When the (111) surface of Ba2ZrNbO6 (space group Fm-3m) is calculated with r2SCAN, the work function is 3.2 eV.
When Ga2V4O13 (space group C2/m) is calculated with r²SCAN+U, the shear modulus is 60 GPa and the Young's modulus is 157 GPa.
Experiment gives Co (Fm-3m) a linear thermal expansion coefficient of 12.3 10⁻⁶/K (β (fcc), polycrystal, 293 K, β-phase retained at room temperature). When face-centered cubic Co is calculated with r2SCAN, the share of the positive part of the expansion at 300 K that modes with a negative Grüneisen parameter cancel, by r2SCAN is 0.00 %, the mean linear thermal expansion at 300 K in the full quasi-harmonic approximation by r2SCAN is 8.9 10⁻⁶/K and the mismatch between 21 × 10⁻⁶/K and the mean linear thermal expansion at 300 K by r2SCAN is 12.5 10⁻⁶/K.
We ran r2SCAN on Al₃CuSiAs₄Se (space group P1) and found that its net moment is 0.0 μB per atom.
We ran r2SCAN on K2NaTlZn6O8 (space group P21) (temperature: 300) and found that its lattice thermal conductivity along c at 300 K by the Boltzmann equation in r2SCAN is 1.38 W/(m K).
We ran r²SCAN+U on GaMn₂Na₅F₁₂ (1 -1 0) (space group P-1) and found that its surface energy is 0.5 J/m².
We ran HSE06 on PtBP (space group Cmc2₁) (non-spin-polarized) and found that its density is 10.21 g/cm³.
When Mo₂NaRbO₄ (space group P2/m) is calculated with r²SCAN+U, the shear modulus is 50 GPa and the Young's modulus is 131 GPa.
We ran HSE06 on Mg₂Cu₃SbO₆ (space group R-3c) and found that its calculated least direct gap is 2.50 eV and its calculated band gap with spin-orbit coupling is 2.50 eV.
We ran r²SCAN+DMFT at 600 K on AgNiCoPdO4 (space group P2/m) (double counting: following, bands: r2scan, kelvin: 600) (remark: with mostly assumed scattering) and found that its paramagnet's electronic thermal conductivity at 600 K by DMFT is 10.1 W/(m K).
When HfScB₄ (0 1 4) (space group Pmma) is calculated with r2SCAN, the surface energy is 2.8 J/m².
When the (211) surface of LuMgZn2 (space group Fm-3m) is calculated with r2SCAN, the work function is 3.7 eV.
We ran r2SCAN on SnIn₂Se₃ (space group P3m1) and found that its density is 6.03 g/cm³, its cohesive energy is 3.10 eV/atom and its states at Fermi level is 0.074 per eV per atom.
We ran r2SCAN on Pd₂YB₂C (space group I4/mmm) and found that its density is 7.33 g/cm³, its energy above competing phases is 64 meV/atom, its cohesive energy is 5.94 eV/atom and its states at Fermi level is 0.47 per eV per atom.
When ZnHgSe₂ (space group I-42d) is calculated with HSE06, the calculated least direct gap is 0.96 eV.
When Zn₂BaSb₂ (space group Pnma) is calculated with HSE06, the calculated band gap is 0.3 eV.